First-principles data

Calculations on solid Cu(C5H2F7N2)2 (C5H2F7N2 has SMILES N=C(C(F)=C([NH-])C(F)(F)F)C(F)(F)F) (molecular crystal, space group P21/c, 4 formula units per primitive cell) with rev-vdW-DF2 yield a mean Cu-N bond length of 1.948 Å, a shortest intermolecular F-H contact of 2.23 Å, a shortest intermolecular F-C contact of 3.00 Å, a shortest intermolecular F-F contact of 2.78 Å and a shortest intermolecular Cu-F contact of 3.29 Å.